Task: estimate the HSE result for Si on B's site in h-BN (P63/mmc) (at the measured lattice, charge 0, spin 1/2, about C3v symmetry, nucleus: B with 3 N at 1.43 to 1.46 Å, 2.63 Å from the atom with the most spin, mean of 6 alike).
Answer: quadrupole coupling eQVzz/h of ¹¹B 3.68 MHz, field-gradient asymmetry η 0.03, net spin on the atom (in its Voronoi cell) 0.008 electrons and net p spin on the atom (in its PAW sphere) 0.003 electrons